DFT results

When PdNiCuSi (I-4m2) is calculated with rMS-RPBEl, the mean density of states in a window of roughly ±0.2 eV centred on EF is 0.392 states/eV per atom and the average Fermi velocity is 6.474 10⁵ m/s.

When Sr₄CoAu (P4/mmm, no. 123) is calculated with HSE06, the calculated bandgap energy is 0.0 eV.

We ran RPA@PBEsol on MoWSe₄ (P6̄m2, no. 187) (remark: doubtful: it includes the strain energy of another functional's geometry) and found that its ΔEf is -0.7 eV/atom.

When TaZn₃ (Pm3̄m, no. 221) is calculated with PBEsol, the resistivity ρ at 300 K is 11 micro-ohm cm.